DFT results

Within TASK, an N vacancy near the interface of SiO2 on Si3N4 (model 2) (interface 2, depth 6.3 Å into a-Si3N4, 3 silicon neighbors) (remark: one site in one model; shallow levels aren't counted; its rebonding leaves an atom further out short of a bond; the defect moves or rebonds away from this site) is found to have a stable charge state at the VBM of amorphous Si3N4 of 3 e and a q at E_F = E_CBM of amorphous Si3N4 of -3 e.